Calculated properties

TiSiO4 (space group F-43m) / DFT-LDA / volume per atom: 20 A^3/atom
SiSn (space group P63mc) / HSE / volume per atom: 27 A^3/atom
NaGeO6I (space group P312) / MS0 / volume per atom: 12 A^3/atom
SnGe3 (space group P-4m2) / LAK / volume per atom: 27 A^3/atom
Mg2AuAs (space group Fm-3m) / optB88-vdW / volume per atom: 19 A^3/atom
GaAl5SbAs5 (space group P3m1), biaxially strained by -3% in the (0001) plane / HSE / volume per atom: 23 A^3/atom
Sr3VAsO8 (space group R3m) / r²SCAN+D3(BJ)-ATM / volume per atom: 14 A^3/atom
CdIr2Sn2 (space group P-3m1), biaxially strained by +2% in the (0001) plane / CHGNet 0.3.0 (machine-learned potential) / volume per atom: 20 A^3/atom
Ti3VC2Sb2 (space group P3m1) / r²SCAN+D3(BJ)+SOC / volume per atom: 14 A^3/atom
TiV4W (space group F-43m), biaxially strained by +2% in the (001) plane / SevenNet-l3i5 (machine-learned potential) / volume per atom: 15 A^3/atom
NiAu3 (space group I4/mmm) / GGA-PBEsol / volume per atom: 15 A^3/atom
Si2Al3 (space group R-3m) / DFT-LDA / volume per atom: 15 A^3/atom